First-principles data

We ran HISS on Zr6C (P-31m) and found that its elastic stiffness constant C33 is 215.3 GPa, its elastic stiffness constant C44 is 68.72 GPa, its Hill-averaged Poisson ratio is 0.238, its longitudinal sound speed in the polycrystalline material is 5.759 km/s, its v_t (polycrystal) is 3.379 km/s and its θ_D from elastic constants is 402.2 K.

When gallium sesquioxide (Ga2O3) (P63/mmc) is calculated with HSE06, the elastic stiffness constant C33 is 348.9 GPa, the elastic stiffness constant C44 is 103.7 GPa, the Hill-averaged Poisson ratio is 0.326, the longitudinal sound speed in the polycrystalline material is 7.359 km/s, the v_t (polycrystal) is 3.743 km/s and the θ_D from elastic constants is 576.1 K. Measurements on Ga2O3 (C2/m) find a Debye temperature of 738 K. Measurements on Ga2O3 (β, C2/m) find a Poisson's ratio of 0.295 (298 K, Voigt average of measured single-crystal stiffnesses).